First-principles data

Compound, Case, Functional, Cd-H distance [Å]
gaseous CdH⁺, "singlet, cation of: cadmium monohydride", ωB97X-D3(BJ), 1.656